Calculated properties

crystal & space group & system & theory & remark & heat of formation [eV/atom] \\
\hline
Sn5Ge10Si & P3m1 & - & AM05 & doubtful: it includes the strain energy of another functional's geometry & 0.08 \\
Pt$_2$NiSi$_3$ & R3m & - & HSE06 & - & -0.50 \\
Na$_2$GaI$_3$ & C2/m & atomic ordering with C2/m symmetry & HSE06 & - & -1.11 \\
VMoB$_3$ & Amm2 & Amm2 atomic arrangement with 39% mixed pairs & PBEsol & - & -0.64 \\
TlAuS$_2$ & Cmcm & - & PBEsol & doubtful: it relaxed to a cell whose proportions differ from the given one's by over 8% & -0.15 \\
CaLaNi$_2$Si$_4$ & Amm2 & - & HSE06 & - & -0.71 \\
CdSnGe$_2$P$_3$As & P1 & - & PBEsol & - & 0.02 \\
Ge2Ga2Se5 & P-3m1 & - & LDA & - & -0.36 \\
C3H6MoN2O6 & P21/m & - & r2SCAN+rVV10 & - & -0.58 \\
MnRu$_4$Ge$_3$ & I4/mmm & - & MACE-MPA-0 (machine-learned potential) & - & -0.28 \\
Pt$_5$Ni$_4$Au & P4/mmm & - & PET-OMat-S (machine-learned potential) & - & -0.07 \\
Ba$_2$SeH$_2$ & I4/mmm & - & vdW-DF3-opt2 & doubtful: it includes the strain energy of another functional's geometry & -1.18 \\